| Compound | Space group | Case | Theory | Remark | E_f [eV] |
|---|---|---|---|---|---|
| Zr3SeTe5 | P3m1, #156 | neutral missing Te atom (site 5 of 5), 36-atom cell, from the pure elements | MACE-MPA-0 (machine-learned potential) | doubtful: it includes the strain energy of another functional's geometry | 2.12 |
| Sc2V2Ge2N | I4/mmm | neutral Sc vacancy, 35-atom cell, from the pure elements | PBEsol | - | 3.22 |
| AuSnAs | P1, #1 | neutral antisite Sn on the As sublattice, 36-atom cell, from the pure elements | PBEsol | - | 0.32 |
| Nb2Te | P4/nmm, #129 | neutral missing Nb atom (13-fold site), 24-atom cell, Te-rich | LDA | doubtful: it includes the strain energy of another functional's geometry | 1.45 |
| Sn2SSeTe2 | C2/m, #12 | neutral antisite S on the Sn sublattice (next to 2 Se and 4 Te), 36-atom cell, from the pure elements | HSE06 | doubtful: it includes the strain energy of another functional's geometry | 2.14 |
| La2MnZnN | P4/mmm | neutral Zn vacancy, 30-atom cell, from the pure elements | SOGGA11 | doubtful: it includes the strain energy of another functional's geometry | 1.17 |
| Si3C | P-3m1, #164 | neutral missing C atom, 32-atom cell, Si-rich | r2SCAN-L | - | 0.86 |
| HfZrAs2S2 | C2, #5 | neutral H at an interstitial site, 30-atom cell, from the pure elements | r2SCAN+D3(BJ)-ATM | doubtful: it includes the strain energy of another functional's geometry | 0.65 |
| Y2AuIn8 | P4/mmm, #123 | neutral C at an interstitial site, 33-atom cell, from the pure elements | HSE06 | doubtful: it includes the strain energy of another functional's geometry | 2.28 |
| AuCu4In | F-43m, #216 | neutral antisite Au on the In sublattice, 24-atom cell, from the pure elements | PBEsol | - | 0.39 |
| Ti2NbPd9 | P4/mmm, #123 | neutral missing Nb atom, 48-atom cell, from the pure elements | r2SCAN+SOC | doubtful: it includes the strain energy of another functional's geometry | -0.53 |
| CrAl7 | Fm-3m, #225 | neutral missing Al atom (next to 10 Al and 2 Cr), 32-atom cell, Al-rich | mBEEF | doubtful | 0.99 |